Calculated properties

At the r2SCAN+rVV10 level, the reaction Se-Se + HBr → Se-Br + H-Se of one molecule with one Se-Se bond in glassy GeSe2 (bond length 2.34 Å at one typical site, Se under attack bonded to 1 Se and 1 Ge, leaving Se to 1 Se and 1 Ge, inclined 102° to the bond) (remark: a learned potential made the glass; the highest of 2 saddles; the attacked bond doesn't fully break) shows a ZPE correction to the barrier measured from the separated reactants (free gas and empty glass) of 0.02 eV.